Task: estimate the DFT-PBEsol result for the fcc Cu Σ19(331)[1-10] STGB containing a solute Al atom (areal solute density 1/1.11 nm⁻²) (remark: only its sign in r2SCAN was checked against measurements).
Answer: Rice-Wang change in work of separation per solute atom, solute at its most stable site on either fracture surface (negative if embrittling) -0.05 eV

Q: What does DFT-r2SCAN give for cobalt at the coincidence-site-lattice interface between ruthenium (0001) and titanium (0001) (areal solute density 1/1.01 nm⁻², commensurate 16:13 surface cells, θ = 13.9°, ε(Ti) = 2.2%, 2.2%) (remark: this method missed its lab check; an idealized interface, with no sites tried inside the Ti; the conductor would break within itself first)?
A: The solute-induced change in the work of separation per solute atom in the Rice-Wang model, solute on the Ru side after fracture (negative = embrittling) is 0.09 eV and the Δ(2γ_int), solute on the Ru fracture surface is 0.01 J/m².

Task: estimate the DFT-r2SCAN result for F at the (10-11)[1-210] symmetric tilt grain boundary in hcp Ru (one solute atom per 0.66 nm²) (remark: only its sign was checked against measurements).
Answer: Rice-Wang embrittlement energy per solute atom, signed negative for embrittlers and positive for cohesion enhancers, solute not redistributed after cleavage -3.15 eV and ΔW<sub>sep</sub> (solute at its as-cleaved surface site) -0.77 J/m²

Task: estimate the DFT-r2SCAN result for Zr-for-Al substitution at the Σ9 (221)[1-10] STGB of CsCl-type NiAl (areal solute density 1/0.74 nm⁻²) (remark: not checked against measurements; the cut leaves faces that lie above the crystal's plain ones).
Answer: Rice-Wang embrittlement energy per solute atom, signed negative for embrittlers and positive for cohesion enhancers, solute not redistributed after cleavage -0.03 eV, ΔW<sub>sep</sub> (solute at its as-cleaved surface site) -0.01 J/m² and as-cleaved fracture-surface segregation energy relative to substitutional solute in bulk NiAl (negative = attractive) -1.19 eV